Calculated properties

DFT-PBEsol predicts that InGaSeTe (space group Fmmm) has a density of 6.130 g/cm³ and an average nearest-neighbor distance of 2.707 Å.
DFT-PBE predicts that defect chalcopyrite mercury thiogallate (space group I-4) has a density of 4.641 g/cm³, an average nearest-neighbor distance of 2.366 Å, a lattice parameter a of 5.662 Å, a unit cell dimension c of 10.46 Å and a mean bond length between the Hg site and its 4 nearest neighbours of 2.591 Å. In experiments on HgGa2S4 (I-4), the density is 5 g/cm³ (defect chalcopyrite) and a = 5.507, c = 10.23 Å (tetragonal).
DFT-PBE gives B1 hafnium carbide (-1.6% biaxial strain in the (001) plane) a density of 12.93 g/cm³, an average nearest-neighbor distance of 2.286 Å, a shortest Hf–neighbor distance in the first coordination shell of 2.286 Å, a longest Hf–X distance (X = first-shell neighbor) of 2.340 Å and a lattice strain perpendicular to the (001) planes of 0.698 %. When unstrained HfC (cubic, Fm-3m) is measured, the density is 12.76 g/cm³ (theoretical (fully dense)).
DFT-PBE gives germanium a density of 5.057 g/cm³, an average nearest-neighbor distance of 2.493 Å, a lattice parameter a of 5.757 Å and a shortest Ge nearest-neighbor distance of 2.493 Å. As measured, Ge (Fd-3m) has a density of 5.323 g/cm³ (at STP) and a = 5.646 Å (diamond, 300 K).